{"formula": "Cs2NaIrF6", "sg": "Fm-3m", "xc": "r2SCAN shifted to the HSE06 gap", "energy at which direct absorption first reaches 10 per micrometre [eV]": 8.51, "α_direct at λ = 589 nm [per μm]": 0.00, "ideal solar conversion efficiency of a 0.5 micron thick PV cell without phonon-assisted absorption [%]": 0.0}
{"formula": "ZnTeO4", "sg": "C2/c", "xc": "r2SCAN shifted to the HSE06 gap", "energy at which direct absorption first reaches 1 per micrometre [eV]": 3.65, "theoretical onset energy in excess of the band gap E_g [eV]": 0.19, "energy at which direct absorption first reaches 10 per micrometre [eV]": 4.77, "α_direct at λ = 589 nm [per μm]": 0.00, "ideal solar conversion efficiency of a 0.5 micron thick PV cell without phonon-assisted absorption [%]": 0.8}
{"formula": "W2O2(PO4)(P2O7)", "sg": "P21/c", "xc": "r2SCAN+U", "atomic volume [Å³ per atom]": 15.6}
{"formula": "Bi2CoRuO8", "sg": "Cmmm", "xc": "r2SCAN+U", "minimum Ru–O interatomic distance [angstrom]": 1.95, "minimum Co–O interatomic distance [angstrom]": 1.97, "minimum Bi–O interatomic distance [angstrom]": 2.11}
{"formula": "YCu3Se3", "sg": "R-3", "xc": "hybrid DFT (HSE06)", "theoretical VBM–CBM gap [eV]": 1.96, "experimental value": "YCu3Se3 (trigonal, P-3): band gap 0.88 eV (thermal gap from conductivity)"}
{"formula": "Tl5Zr2F13", "sg": "C2/m", "xc": "DFT (r2SCAN)", "formation energy per atom [eV atom⁻¹]": -3.02}
{"formula": "Zr6CoSe2", "sg": "P-62m", "xc": "DFT (r2SCAN)", "atomic volume [Å³ per atom]": 19.3}
{"formula": "CsTlGeS3", "sg": "P-1", "xc": "r2SCAN + spin-orbit coupling", "SOC-induced valence-band spin splitting [meV]": 0.00, "valence-band linear Rashba/Dresselhaus spin-splitting coefficient [eV Å]": 0.00, "spin-splitting energy ΔE (CB) [meV]": 0.00, "k-linear conduction-band spin-splitting coefficient [eV Å]": 0.00}
{"formula": "Ti3Ru4Ga", "sg": "R-3m", "xc": "DFT (r2SCAN)", "compression modulus [GPa]": 231}
{"formula": "Ba2AgSb2", "sg": "C2/m", "xc": "r2SCAN+rVV10", "lightness in the CIE L*a*b* color space": 71, "CIELAB a*": 0.00, "b*": 0.00, "chroma in the CIE L*a*b* colour space": 0.00}
{"formula": "SrAg3In2", "sg": "P63/mmc", "xc": "DFT (r2SCAN)", "free-carrier plasma energy without interband screening [eV]": 5.40, "lowest principal unscreened plasma frequency [eV]": 4.24, "lowest plasmon frequency [eV]": 8.71, "plasmonic FOM (−Re ε/Im ε) at 633 nm": 0.45, "opaque-surface solar absorptance α_sol [%]": 32, "T_vis of a 10 nm film [%]": 27}
{"formula": "FrSm2CuS4", "sg": "Cmcm", "xc": "r2SCAN+rVV10", "minimum Cu–S interatomic distance [angstrom]": 2.34, "minimum Sm–S interatomic distance [angstrom]": 2.74, "minimum Fr–S interatomic distance [angstrom]": 3.39}
{"formula": "LiGaV4O8", "sg": "I-4", "xc": "hybrid DFT (HSE06)", "theoretical VBM–CBM gap [eV]": 2.71}
{"formula": "B2 ScZn", "sg": "Pm-3m", "xc": "DFT (r2SCAN)", "compression modulus [GPa]": 83}
{"formula": "lithium rubidium molybdate", "sg": "Cc", "xc": "DFT (r2SCAN)", "atomic volume [Å³ per atom]": 18.4}
{"formula": "BaPb2O2Te", "sg": "P21/m", "xc": "r2SCAN+rVV10", "elastic constant C11 [GPa]": 43.1, "elastic constant C12 [GPa]": 22.8, "elastic constant C13 [GPa]": 13.3, "elastic constant C22 [GPa]": 92.1, "elastic constant C23 [GPa]": 20.1, "elastic constant C33 [GPa]": 54.0}
{"formula": "Hf4NbC4", "sg": "I4/m", "xc": "DFT (r2SCAN)", "mean Bader atomic volume of hafnium [Å^3]": 12.6, "mean Bader atomic volume of niobium [Å^3]": 17.0, "mean Bader atomic volume of carbon [Å^3]": 13.7}
{"formula": "Sc5Pt2", "sg": "Ibam", "xc": "DFT (r2SCAN)", "absorptive part of the interband relative permittivity at 0.5 eV": 26, "absorptive part of the interband relative permittivity at 0.75 eV": 30, "absorptive part of the interband relative permittivity at 1 eV": 23, "absorptive part of the interband relative permittivity at 1.25 eV": 27, "absorptive part of the interband relative permittivity at 1.5 eV": 24, "absorptive part of the interband relative permittivity at 2 eV": 17}
{"formula": "SrGaSi", "sg": "Pmmm", "xc": "DFT (r2SCAN)", "mean Bader charge on strontium atoms [e]": 1.34, "mean Bader charge on gallium atoms [e]": -0.53, "mean Bader charge on silicon atoms [e]": -0.80}
{"formula": "Zr6Ni2N", "sg": "C2/m", "xc": "DFT (r2SCAN)", "theoretical VBM–CBM gap [eV]": 0.00}
{"formula": "KHgAlF6", "sg": "P-31c", "xc": "DFT (r2SCAN)", "magnitude of the Al quadrupole coupling constant [MHz]": 0.540, "highest-frequency Al NQR line [MHz]": 0.162, "main component V_zz of the EFG tensor at F [×10²¹ V/m²]": -6.41, "asymmetry parameter of the electric field gradient at F": 0.90}
{"formula": "RbNaHg2I6", "sg": "R3", "xc": "r2SCAN+rVV10", "theoretical VBM–CBM gap [eV]": 2.34}
{"formula": "RbNa2MnI6", "sg": "P1", "xc": "r2SCAN+U+rVV10", "Mn atomic magnetic moment μ(Mn) [Bohr magnetons]": 4.29}
{"formula": "K2UBr2Cl4", "sg": "C2/m", "xc": "r2SCAN+U", "formation energy per atom [eV atom⁻¹]": -2.08}